DFT results

Formula & Space group & Theory & Density of states within about 0.4 eV of the Fermi energy [states/eV per atom] \\
\hline
Hf2RuZn & P4/mmm & PBEsol & 0.482 \\